Computed values

## Ti6N (Cmmm, No. 65)
HSE06 results
B_0: 142 GPa

## La3O2S (P-3m1, No. 164)
MACE-MPA-0 (machine-learned potential) results
B_0: 100 GPa